Computed values

Q: What does DD-r²SCAN give for a Mg–vacancy defect pair (MgHf–VO) in ordered Hf$_{0.5}$Zr$_{0.5}$O$_{2}$ in Pc (O site, CN = 2 Hf + 1 Zr, ⟨d⟩ = 2.11 Å, M = 1 μB (q = -1) and 0 μB (q = -2), metastable geometry for q = -2)?
A: The configuration-coordinate difference ΔQ between the q = -1 and q = -2 equilibrium geometries is 2.49 amu^½ Å and the ΔR$_{max}$ between charge states -1 and -2 is 0.15 Å.

Q: What does DD-r²SCAN give for N on Ge's site next to Sn on Ge's site in diamond-cubic Ge in Fd-3m (net spin 0 μB at charge +1 and 1 μB at charge 0) (remark: depends on the cell's size)?
A: The configuration-coordinate difference ΔQ between the q = +1 and q = 0 equilibrium geometries is 0.90 amu^½ Å and the ΔR$_{max}$ between charge states +1 and 0 is 0.02 Å.

Task: estimate the HISS result for a vacancy–H defect pair (V$_\text{As}$–H$_\text{i}$) in cubic gallium monoarsenide (net magnetization 0 μB (q = +2), 1 μB (q = +1), metastable geometry for q = +1) (remark: one charge is never the lowest (negative U)).
Answer: configuration-coordinate difference ΔQ between the q = +2 and q = +1 equilibrium geometries 5.26 amu^½ Å and ΔR$_{max}$ between charge states +2 and +1 0.57 Å

Q: What does hybrid DFT (HSE06) give for Fe replacing Hf (FeHf) in hafnon (hafnium(IV) silicate) (net magnetization 7 μB (q = +1), 6 μB (q = 0), metastable geometry for q = +1) (remark: the spin is unsure)?
A: The configuration-coordinate difference ΔQ between the q = +1 and q = 0 equilibrium geometries is 2.84 amu^½ Å and the ΔR$_{max}$ between charge states +1 and 0 is 0.18 Å.

Q: What does hybrid DFT (HSE06) give for an H interstitial defect near the SiO$_{2}$–GaN(1$\bar{1}$00) interface (host a-SiO$_{2}$, depth from interface 1: 3.3 Å, bonded neighbors: 1 O at q = +1, 1 Si at q = -1) (remark: one site in one model; one charge is only metastable; its depth differs with its charge; this method missed its lab check; includes rebonding)?
A: The configuration-coordinate difference ΔQ between the +1 and -1 charge states is 8.6 amu^½ Å.

Task: estimate the hybrid DFT (HSE06) result for antisite N on the O sublattice (NO) in disilicon dinitride oxide in Cmc2$_{1}$ (M$_{tot}$ = 1 μ_B at q = 0, M$_{tot}$ = 0 μ_B at q = -1).
Answer: configuration-coordinate difference ΔQ between the q = 0 and q = -1 equilibrium geometries 1.56 amu^½ Å and ΔR$_{max}$ between charge states 0 and -1 0.26 Å

Q: What does DD-r²SCAN give for N on O's site in hexagonal La2O3 in P-3m1 (net spin 0 μB at charge +1 and 1 μB at charge 0, in a metastable form at charge +1) (remark: one charge is never the lowest (negative U))?
A: The configuration-coordinate difference ΔQ between the q = +1 and q = 0 equilibrium geometries is 9.11 amu^½ Å and the ΔR$_{max}$ between charge states +1 and 0 is 1.57 Å.

Q: What does hybrid DFT (HSE06) give for H_i near the Al$_{2}$O$_{3}$/GaAs(001) interface with As termination (2.4 Å into the GaAs from interface 2, the lower As-terminated (001) face of GaAs against Al2O3, bonded to 1 As at charge +1, bonded to 1 Ga at charge -1) (remark: one site in one model; its depth differs with its charge; this method missed its lab check; includes rebonding)?
A: The configuration-coordinate difference ΔQ between the +1 and -1 charge states is 12.1 amu^½ Å.